{"compound": "Ge3 Si5", "space_group": "P-43m", "method": "PBEsol", "formation energy per atom [eV atom⁻¹]": 0.01}
{"compound": "potassium niobium selenide KNbSe3", "space_group": "R3m", "method": "LDA", "formation energy per atom [eV atom⁻¹]": -0.85}
{"compound": "Ge3 S4 Sn1", "space_group": "Cmmm", "method": "PBEsol", "formation energy per atom [eV atom⁻¹]": -0.32}
{"compound": "Se3 Te1 W1 Zr1", "space_group": "P3m1", "method": "rev-vdW-DF2", "formation energy per atom [eV atom⁻¹]": -0.72}
{"compound": "BaPd2P2", "space_group": "P4/mmm", "method": "r2SCAN", "formation energy per atom [eV atom⁻¹]": -0.90}
{"compound": "TaNbP2", "space_group": "Imm2", "method": "PBE", "formation energy per atom [eV atom⁻¹]": -0.99}
{"compound": "zirconium tantalum titanium silicide ZrTaTi6Si8", "space_group": "Pmm2", "method": "r2SCAN", "formation energy per atom [eV atom⁻¹]": -0.48}
{"compound": "niobium nitride NbN", "space_group": "Fm-3m", "method": "rSCAN", "remark": "doubtful: it includes the strain energy of another functional's geometry", "formation energy per atom [eV atom⁻¹]": -1.15, "experiment": "NbN (hexagonal): formation enthalpy = -55.9 kcal/mol, or -1.21 eV/atom (298 K)"}
{"compound": "zinc germanide Zn2Ge", "space_group": "Fm-3m", "method": "LDA", "formation energy per atom [eV atom⁻¹]": 0.13}
{"compound": "C1 Ge7", "space_group": "C2/m", "method": "LDA", "formation energy per atom [eV atom⁻¹]": 0.29}
{"compound": "tin zirconium nitride SnZrN2", "space_group": "Ima2", "method": "PET-OMAD-S (machine-learned potential)", "formation energy per atom [eV atom⁻¹]": -0.79}
{"compound": "zirconium titanium tin sulfide Zr2TiSnS8", "space_group": "C2/m", "method": "PBE", "formation energy per atom [eV atom⁻¹]": -1.14}
{"compound": "Cu2HgSiO4", "space_group": "P-3m1", "method": "RPBE", "remark": "doubtful: it includes the strain energy of another functional's geometry", "formation energy per atom [eV atom⁻¹]": -0.45}
{"compound": "lithium indium oxide LiInO2", "space_group": "P41212", "method": "LDA", "formation energy per atom [eV atom⁻¹]": -1.89}
{"compound": "lead gold oxide PbAu2O4", "space_group": "I41/a", "method": "r2SCAN", "remark": "doubtful", "formation energy per atom [eV atom⁻¹]": -0.62}
{"compound": "cesium aluminum selenide CsAlSe2", "space_group": "Fd-3m", "method": "PBEsol", "formation energy per atom [eV atom⁻¹]": -0.82}